1. ScAsO4 (I41/a): r²SCANh theoretical band gap 5.35 eV
2. monoclinic Ga$_6$PN$_3$Sb$_2$ (Cm): r²SCAN+SOC (remark: doubtful: it includes the strain energy of another functional's geometry) formation energy -0.06 eV per atom
3. monoclinic Sr$_2$As$_2$O$_2$S$_3$ (C2/m): HSE06 volume 20.4 Å³ per atom
4. wurtzite beryllium telluride (P6$_3$mc), at 4 GPa: PET-OMat-S (machine-learned potential) volume 21.3 Å³ per atom